Computed values

Cd5Zn2Se3Te4 (R3m) by GGA-PBEsol => lowest zone-center optical phonon frequency (negative if imaginary) 17.09 cm-1